First-principles data

r²SCAN on HSE06 geometries gives a boron–chromium defect pair (B_{Si}–Crᵢ) in c-Si (charge 0, spin 5/2, about C3v symmetry, nucleus: Si with 1 B at 2.16 Å, 3 Si at 2.37 to 2.46 Å and 1 Cr at 2.59 Å, 2.59 Å from the atom with the most spin, mean of 3 alike) (remark: the isotropic part lacks core polarization) an isotropic ²⁹Si hyperfine parameter A_iso of 4.47 MHz and an axial component b of the ²⁹Si hyperfine tensor (A∥ = a + 2b) of -1.76 MHz. DD-PBE0 on HSE06 geometries gives interstitial carbon (Cᵢ) in 3C-SiC (3C polytype, charge 0, spin 1, about D2d symmetry, nucleus: Si with 4 C at 1.87 to 1.89 Å, 7.33 Å from the atom with the most spin, mean of 8 alike) (remark: the isotropic part lacks core polarization) an isotropic ²⁹Si hyperfine parameter A_iso of -3.92 MHz and an axial component b of the ²⁹Si hyperfine tensor (A∥ = a + 2b) of -0.07 MHz.